Task: estimate the r2SCAN with HSE06's shift result for non-crystalline SiTe (atomic ratio Si:Te = 41:59) (remark: a learned potential made the glass).
Answer: refractive index (1550 nm) 3.051

Q: What does r2SCAN with HSE06's shift give for amorphous Sb34Ge27Se39 (remark: a learned potential made the glass)?
A: The refractive index (1550 nm) is 4.359.